Simulation summary

formula; symmetry; method; result
CsEuHgSe3; Cmcm; HSE06; theoretical E_gap 0.33 eV
AcSeCl; Pnma; r²SCAN; band gap Eg neglecting spin-orbit coupling (r2SCAN) 2.10 eV